PBEsol run on MnHfBr6 (space group R-3), on the lattice of MnPtBr6 finished: highest Gamma-point phonon wavenumber of the calculated cell = 231.5 cm-1, maximum spin magnetic moment on a single atom = 4.331 μB
PBEsol run on Al₃ZnIn₂ (space group P4/mmm) (remark: without LO-TO splitting) finished: highest-frequency Γ mode without LO–TO splitting = 212 cm-1
r2SCAN run on K₆Hg₃O (space group C2/m) finished: enthalpy of formation = -0.47 eV per atom
PET-OMat-S (machine-learned potential) run on B20 nickel monosilicide, -1.2% uniaxial strain along [111] finished: lowest zone-center optical phonon frequency (negative if imaginary) = 116.3 cm-1